ZrNbC2 (P-3m1) was studied in HSEsol, where its V/N equals 11.7 Å^3/atom.
Within LDA, SnGePb10 (P3m1) is found to have a DOS within ~0.4 eV of E_F of 0.292 states/eV per atom.
Within GAM, In1 O3 P1 (Pnma, no. 62) is found to have a heat of formation of -1.45 eV/atom.
Within PBEsol, Nb2SB MAX phase is found to have a V/N of 13.8 Å^3/atom.
Within r2SCAN, Cd2 Co2 La4 Zn1 (Pm, no. 6) (biaxial ε_∥ = +3%, (001) plane) is found to have a DOS within ~0.2 eV of E_F of 0.718 states/eV per atom, a strain energy of 8.729 meV per atom and an average in-plane stress (tensile positive) of 1.936 GPa.
Within r2SCAN+D3(BJ), TaNb2MoS8 (P-6m2) is found to have a V/N of 19.1 Å^3/atom.
Hf3Zr2Co2 (C2/m) was studied in PBEsol, where its unit-cell edge length a equals 10.87 Å, its b equals 3.227 Å, its lattice constant c equals 7.988 Å, its theoretical density equals 10.82 g/cm³, its average nearest-neighbor distance ⟨d_NN⟩ equals 2.556 Å and its lattice angle β of the conventional cell equals 113.7 degrees.
C1 Ta1 (F-43m, no. 216) was studied in HSE06, where its calculated band gap E_g equals 0.00 eV.